According to r²SCAN, Sn_Ga-H complex near the a-SiO2/a-InGaZnO4 interface (0.2 Å from interface 1 on the amorphous InGaZnO4 side) (remark: one site in one model; not checked against measurements) has a binding energy with respect to atomic H (positive = exothermic binding) at EF = EV of amorphous InGaZnO4 of 4.37 eV, a binding energy with respect to atomic H (positive = exothermic binding) at EF = EV + Eg/2 of amorphous InGaZnO4 of 3.61 eV and a hydrogen binding energy (positive when bound, relative to the free atom) for EF at the bottom of the conduction band of amorphous InGaZnO4 of 2.86 eV.
According to HSE06, N_O-H complex near the a-HfO2/a-InGaZn4O7 interface (0.5 Å from interface 1 on the amorphous InGaZn4O7 side) (remark: one site in one model; its depth differs with its charge; the passivant doesn't stay bonded at the defect; a nearby site is lower; a lower state of another sort isn't counted; includes a wider rearrangement of the stack; not checked against measurements) has a binding energy with respect to atomic H (positive = exothermic binding) at EF = EV of amorphous InGaZn4O7 of 7.46 eV and a binding energy with respect to atomic H (positive = exothermic binding) at EF = EV + Eg/2 of amorphous InGaZn4O7 of 4.98 eV.